Computed values

| Crystal | Symmetry | Method | Remark | Result |
|---|---|---|---|---|
| Y3PdAg2 | P4/mmm | DFT-r2SCAN | - | spectral width of the hyperbolic regime 0.00 eV; mean interband ε″ (800–2500 nm) 21 |
| GaCl₂ | Pnna | DFT-HSE06 | - | theoretical band gap 4.55 eV |
| Cm₂GeMoO₈ | I4̄ | r2SCAN shifted to the HSE06 gap | - | ordinary refractive index at 589 nm 2.24; refractive index at 589 nm for light polarized along c 2.14 |
| Rb₃PaPu₃S₈ | R3̄m | r2SCAN+rVV10 | - | effective density of states for holes at T = 300 K 3.2e+20 cm^-3; energy offset ΔE to the next same-spin valence band 0.58 eV; energy offset to the valence-band maximum of the other spin channel 2.45 eV |
| YScAu₂Ge₂ | P3m1 | DFT-HSE06 | - | theoretical band gap 0.00 eV |
| BiMo₂F₁₁ | Ibam | DFT-HSE06 | - | theoretical band gap 2.87 eV |
| NiTiO₃ | P1 | r2SCAN+U | - | stiffness coefficient c11 340 GPa; stiffness coefficient c12 135 GPa; stiffness coefficient c13 156 GPa; stiffness coefficient c22 291 GPa; stiffness coefficient c23 128 GPa; stiffness coefficient c33 348 GPa |
| PdTe2Se4 | Cmmm | r2SCAN+rVV10 | - | real part of the dielectric function at 633 nm -18; ε2 at 633 nm 14 |
| Tl₃CeBi₂Se₆ | C2/m | r2SCAN+rVV10 | - | mean atomic volume 30.0 Å³ per atom |
| TiP2O7 | Pa-3 | DFT-r2SCAN | - | pressure derivative of the band gap 47.4 meV/GPa; theoretical volume deformation potential of the band gap aV -6.57 eV; theoretical dE_g^dir/d ln V -6.36 eV; bulk modulus under hydrostatic loading 139 GPa |
| CaLaPt₄Sn₂ | P6̄m2 | DFT-r2SCAN | metallic, and in good metals electrons carry most of the heat | B/G ratio 2.49; compressional wave velocity 3.54 km s⁻¹; transverse acoustic velocity 1.81 km s⁻¹; average acoustic velocity 2.03 km s⁻¹; Debye temp. 218 K; theoretical minimum κL 0.52 W/(m K) |
| PdAg₄Au₅ | P4/mmm | DFT-r2SCAN | - | average Bader volume of Pd 15.2 Å³; average Bader volume of Ag 15.7 Å³; average Bader volume of Au 18.6 Å³ |